Calculated properties

We ran PBEsol on a neutral vacant carbon site (site 1 of 3) in trigonal Hf<sub>5</sub>NbC<sub>6</sub> (P-3m1) (48-atom cell, from the pure elements) and found that its formation energy is 1.52 eV. We ran WC on a neutral vacant aluminum site in trigonal La<sub>3</sub>Al<sub>2</sub>GaO<sub>9</sub> (P-3m1) (45-atom cell, from the pure elements) (remark: doubtful: it includes the strain energy of another functional's geometry) and found that its formation energy is 12.15 eV. When a neutral vacant silicon site (site 1 of 10) in rhombohedral Ge<sub>2</sub>Si<sub>5</sub> (R3m) (42-atom cell, Ge-rich) is calculated with PBE (remark: doubtful: it includes the strain energy of another functional's geometry), the formation energy is 2.26 eV. When a neutral vacant silicon site in trigonal ordered Sn<sub>0.5</sub>Si<sub>0.5</sub>C (P3m1) (36-atom cell, from the pure elements) is calculated with revTPSS (remark: doubtful: it includes the strain energy of another functional's geometry), the formation energy is 7.04 eV. When a neutral vacant fluorine site in rhombohedral RbBe<sub>2</sub>BO<sub>3</sub>F<sub>2</sub> (R32) (36-atom cell, from the pure elements) is calculated with r²SCAN+D3(BJ), the formation energy is 7.09 eV. We ran PBE+D3(BJ) on a neutral vacant chlorine site (site 2 of 3) in monoclinic Li<sub>6</sub>Cl<sub>5</sub>Br (P2/m) (24-atom cell, from the pure elements) and found that its formation energy is 5.09 eV. We ran r²SCAN+D3(BJ)-ATM on a neutral vacant oxygen site (next to 1 Al and 2 Nb) in orthorhombic AlNbO<sub>4</sub> (Pbcn) (48-atom cell, from the pure elements) (remark: doubtful: it includes the strain energy of another functional's geometry) and found that its formation energy is 6.57 eV. We ran r2SCAN on neutral antisite iridium on the lanthanum sublattice in tetragonal LaIrSi<sub>3</sub> (I4mm) (25-atom cell, from the pure elements) and found that its formation energy is 4.43 eV.